Task: estimate the r2SCAN shifted to the HSE06 gap result for monoclinic MoMgCa2O6 (space group C2/m).
Answer: absorption threshold for vertical transitions at α = 1 μm⁻¹ 4.02 eV, computed E_onset − Eg 0.31 eV, absorption threshold for vertical transitions at α = 10 μm⁻¹ 4.21 eV, linear absorption coefficient (direct transitions, 589 nm) 0.00 per μm and ideal solar conversion efficiency of a 0.5 micron thick PV cell without phonon-assisted absorption 0.1 %

Q: What does r2SCAN+rVV10 shifted to the HSE06 gap give for monoclinic C10H12MnN2O8S2 (space group P21/c)?
A: The absorption threshold for vertical transitions at α = 1 μm⁻¹ is 3.93 eV, the computed E_onset − Eg is 0.12 eV, the absorption threshold for vertical transitions at α = 10 μm⁻¹ is 5.76 eV, the linear absorption coefficient (direct transitions, 589 nm) is 0.00 per μm and the ideal solar conversion efficiency of a 0.5 micron thick PV cell without phonon-assisted absorption is 0.1 %.

Task: estimate the r2SCAN+rVV10 shifted to the HSE06 gap result for triclinic C8H5Br3FNO (space group P-1).
Answer: absorption threshold for vertical transitions at α = 1 μm⁻¹ 3.71 eV, computed E_onset − Eg 0.05 eV, absorption threshold for vertical transitions at α = 10 μm⁻¹ 4.25 eV, linear absorption coefficient (direct transitions, 589 nm) 0.00 per μm and ideal solar conversion efficiency of a 0.5 micron thick PV cell without phonon-assisted absorption 0.5 %

Q: What does r2SCAN shifted to the HSE06 gap give for monoclinic Cu2AsO4Cl (space group P21/m)?
A: The absorption threshold for vertical transitions at α = 1 μm⁻¹ is 3.66 eV, the computed E_onset − Eg is 0.48 eV, the absorption threshold for vertical transitions at α = 10 μm⁻¹ is 3.79 eV, the linear absorption coefficient (direct transitions, 589 nm) is 0.00 per μm and the ideal solar conversion efficiency of a 0.5 micron thick PV cell without phonon-assisted absorption is 1.2 %.

Q: What does r2SCAN+rVV10 shifted to the HSE06 gap give for orthorhombic Ag2LiRbCl4 (space group I222)?
A: The absorption threshold for vertical transitions at α = 1 μm⁻¹ is 4.10 eV, the computed E_onset − Eg is 1.19 eV, the absorption threshold for vertical transitions at α = 10 μm⁻¹ is 4.78 eV, the linear absorption coefficient (direct transitions, 589 nm) is 0.00 per μm and the ideal solar conversion efficiency of a 0.5 micron thick PV cell without phonon-assisted absorption is 0.0 %.

Q: What does r2SCAN+rVV10 shifted to the HSE06 gap give for orthorhombic AlBa3S4Br (space group Pnma)?
A: The absorption threshold for vertical transitions at α = 1 μm⁻¹ is 4.58 eV, the computed E_onset − Eg is 0.46 eV, the absorption threshold for vertical transitions at α = 10 μm⁻¹ is 4.86 eV, the linear absorption coefficient (direct transitions, 589 nm) is 0.00 per μm and the ideal solar conversion efficiency of a 0.5 micron thick PV cell without phonon-assisted absorption is 0.0 %.

Task: estimate the r2SCAN+rVV10 shifted to the HSE06 gap result for triclinic C16H30N2NiO10 (space group P-1).
Answer: absorption threshold for vertical transitions at α = 1 μm⁻¹ 4.94 eV, computed E_onset − Eg 0.27 eV, absorption threshold for vertical transitions at α = 10 μm⁻¹ 5.53 eV, linear absorption coefficient (direct transitions, 589 nm) 0.00 per μm and ideal solar conversion efficiency of a 0.5 micron thick PV cell without phonon-assisted absorption 0.0 %

Task: estimate the r2SCAN+rVV10 shifted to the HSE06 gap result for Sr3In2Cl8 (space group C2/m).
Answer: absorption threshold for vertical transitions at α = 1 μm⁻¹ 4.66 eV, computed E_onset − Eg 0.27 eV, absorption threshold for vertical transitions at α = 10 μm⁻¹ 4.93 eV, linear absorption coefficient (direct transitions, 589 nm) 0.00 per μm and ideal solar conversion efficiency of a 0.5 micron thick PV cell without phonon-assisted absorption 0.0 %

Q: What does r2SCAN+rVV10 shifted to the HSE06 gap give for Ge2BrCl3 (space group C2/m)?
A: The absorption threshold for vertical transitions at α = 1 μm⁻¹ is 3.69 eV, the computed E_onset − Eg is 0.26 eV, the absorption threshold for vertical transitions at α = 10 μm⁻¹ is 4.46 eV, the linear absorption coefficient (direct transitions, 589 nm) is 0.00 per μm and the ideal solar conversion efficiency of a 0.5 micron thick PV cell without phonon-assisted absorption is 0.6 %.

Task: estimate the r2SCAN+rVV10 shifted to the HSE06 gap result for triclinic C19H15N2P (space group P-1).
Answer: absorption threshold for vertical transitions at α = 1 μm⁻¹ 3.77 eV, computed E_onset − Eg 0.07 eV, absorption threshold for vertical transitions at α = 10 μm⁻¹ 3.97 eV, linear absorption coefficient (direct transitions, 589 nm) 0.00 per μm and ideal solar conversion efficiency of a 0.5 micron thick PV cell without phonon-assisted absorption 0.4 %

Q: What does r2SCAN+rVV10 shifted to the HSE06 gap give for orthorhombic ZnCs3I5 (space group Pnma)?
A: The absorption threshold for vertical transitions at α = 1 μm⁻¹ is 4.39 eV, the computed E_onset − Eg is 0.12 eV, the absorption threshold for vertical transitions at α = 10 μm⁻¹ is 4.86 eV, the linear absorption coefficient (direct transitions, 589 nm) is 0.00 per μm and the ideal solar conversion efficiency of a 0.5 micron thick PV cell without phonon-assisted absorption is 0.0 %.

Task: estimate the r2SCAN shifted to the HSE06 gap result for NaSr2ReO6 (space group P21/c).
Answer: absorption threshold for vertical transitions at α = 1 μm⁻¹ 3.89 eV, computed E_onset − Eg 0.29 eV, absorption threshold for vertical transitions at α = 10 μm⁻¹ 4.09 eV, linear absorption coefficient (direct transitions, 589 nm) 0.00 per μm and ideal solar conversion efficiency of a 0.5 micron thick PV cell without phonon-assisted absorption 0.2 %

Q: What does r2SCAN shifted to the HSE06 gap give for monoclinic SDU (space group C2/m)?
A: The absorption threshold for vertical transitions at α = 1 μm⁻¹ is 3.86 eV, the computed E_onset − Eg is 0.23 eV, the absorption threshold for vertical transitions at α = 10 μm⁻¹ is 4.28 eV, the linear absorption coefficient (direct transitions, 589 nm) is 0.00 per μm and the ideal solar conversion efficiency of a 0.5 micron thick PV cell without phonon-assisted absorption is 0.2 %.

Task: estimate the r2SCAN+rVV10 shifted to the HSE06 gap result for monoclinic C10H14 (space group P21/c).
Answer: absorption threshold for vertical transitions at α = 1 μm⁻¹ 4.89 eV, computed E_onset − Eg 0.01 eV, absorption threshold for vertical transitions at α = 10 μm⁻¹ 5.41 eV, linear absorption coefficient (direct transitions, 589 nm) 0.00 per μm and ideal solar conversion efficiency of a 0.5 micron thick PV cell without phonon-assisted absorption 0.0 %

Task: estimate the r2SCAN+rVV10 shifted to the HSE06 gap result for monoclinic ThTl2I4Br2 (space group C2/m).
Answer: absorption threshold for vertical transitions at α = 1 μm⁻¹ 3.92 eV, computed E_onset − Eg 0.33 eV, absorption threshold for vertical transitions at α = 10 μm⁻¹ 4.23 eV, linear absorption coefficient (direct transitions, 589 nm) 0.00 per μm and ideal solar conversion efficiency of a 0.5 micron thick PV cell without phonon-assisted absorption 0.1 %

Task: estimate the r2SCAN+rVV10 shifted to the HSE06 gap result for KCdBr2Cl (space group P21/m).
Answer: absorption threshold for vertical transitions at α = 1 μm⁻¹ 4.42 eV, computed E_onset − Eg 0.18 eV, absorption threshold for vertical transitions at α = 10 μm⁻¹ 5.13 eV, linear absorption coefficient (direct transitions, 589 nm) 0.00 per μm and ideal solar conversion efficiency of a 0.5 micron thick PV cell without phonon-assisted absorption 0.0 %